Simulation summary

Calculations on Ba2AuBi (space group Fm-3m, #225) with GGA-PBEsol yield a Poisson's ratio (Hill average) of 0.295, a longitudinal speed of sound in a polycrystal of 2.636 km/s, a transverse speed of sound in a polycrystal of 1.422 km/s and an elastic Debye temperature of 145.4 K.
With GGA-PBEsol, we obtain for MoPtNi2 (space group Pmm2, #25) a Poisson's ratio (Hill average) of 0.352, a longitudinal speed of sound in a polycrystal of 5.342 km/s, a transverse speed of sound in a polycrystal of 2.551 km/s and an elastic Debye temperature of 366.1 K.
With HSE06, we obtain for TaCu2Al (space group Fm-3m, #225) a Poisson's ratio (Hill average) of 0.362, a longitudinal speed of sound in a polycrystal of 4.861 km/s, a transverse speed of sound in a polycrystal of 2.260 km/s and an elastic Debye temperature of 314.3 K.
With r²SCAN, we obtain for TaRuCu4 (space group F-43m, #216) a Poisson's ratio (Hill average) of 0.336, a longitudinal speed of sound in a polycrystal of 5.291 km/s, a transverse speed of sound in a polycrystal of 2.629 km/s and an elastic Debye temperature of 378.1 K.
With LDA, we obtain for BaZrF6 (space group Fm-3m) a Poisson's ratio (Hill average) of 0.358.
Calculations on NbRuMo2 (space group F-43m, #216) with HSE06 yield a Poisson's ratio (Hill average) of 0.317, a longitudinal speed of sound in a polycrystal of 6.420 km/s, a transverse speed of sound in a polycrystal of 3.326 km/s and an elastic Debye temperature of 445.5 K.
With GGA-PBEsol, we obtain for pyrochlore Lu2Hf2O7 (space group Fd-3m, #227) a Poisson's ratio (Hill average) of 0.273, a longitudinal speed of sound in a polycrystal of 5.623 km/s, a transverse speed of sound in a polycrystal of 3.144 km/s and an elastic Debye temperature of 448.9 K.
Calculations on Zr6AgGa (space group Pm-3, #200) with GGA-PBEsol yield a Poisson's ratio (Hill average) of 0.282, a longitudinal speed of sound in a polycrystal of 5.022 km/s, a transverse speed of sound in a polycrystal of 2.765 km/s and an elastic Debye temperature of 336.8 K.